DFT results

Calculations on Br-doped cubic ZnS (F-43m) with 1.56% of the S sites substituted (4.0×10²⁰ cm⁻³) (periodic array of neutral dopants, at the undoped r2SCAN lattice, no spin-orbit coupling) with TASK on r2SCAN geometries (remark: not checked against measurements) yield a v_doped/v_undoped (band velocity at the Fermi surface, supercell folding corrected) of 0.99, a spectral weight of the unfolded band at the Fermi surface of 96 %, a bromine admixture in the band at the Fermi energy of 1.0 % and a projected weight of the undoped band on the atom to be replaced, at the Fermi surface of 0.9 %.

With LAK on r2SCAN geometries, we obtain for cubic ZnS (F-43m) with Br on 3.12% of the S sites (8.0×10²⁰ cm⁻³) (periodic array of neutral dopants, at the undoped r2SCAN lattice, no spin-orbit coupling) (remark: not checked against measurements) a v_doped/v_undoped (band velocity at the Fermi surface, supercell folding corrected) of 0.99, a spectral weight of the unfolded band at the Fermi surface of 96 %, a bromine admixture in the band at the Fermi energy of 1.9 % and a projected weight of the undoped band on the atom to be replaced, at the Fermi surface of 1.7 %.